Computed values

Crystal; Symmetry; Case; Theory; V/N [A^3/atom]
Ba2STe; R-3m; -; PET-MAD-S 1.6 (machine-learned potential); 37.9
TiGe; P-6m2; -; LDA; 20.1
Al2NbCu; P4/mmm; -; OFR2; 14.6
B4PAsSb2; Amm2; biaxially strained by +1.5% in the (010) plane; vdW-DF3-opt2; 15.7
ordered Sr1.5Ca0.5MgSe3; C2; -; AM05; 26.2
AgIr2ScB2; Cmmm; -; PET-OMat-S (machine-learned potential); 13.8
HgZn3S3Se; R3m; -; PBEsol; 21.4
Ir3Rh3V2; P-6m2; -; r²SCAN; 13.6
RhBa2; P63mc; -; PET-OMat-S (machine-learned potential); 44.8
RbCsHCl; R3m; biaxially strained by +0.8% in the (0001) plane; MS-PBEl; 38.5
NiCoCa2N2; Pmmm; -; MACE-MPA-0 (machine-learned potential); 14.9
ordered ZnSnS0.5SeTe0.5; Pmm2; -; PET-MAD-S 1.6 (machine-learned potential); 23.6